Computed values

AlGaO3 (R-3c), in the InAlO3 lattice by DFT (PBE) -> conduction-band effective mass 0.24 m0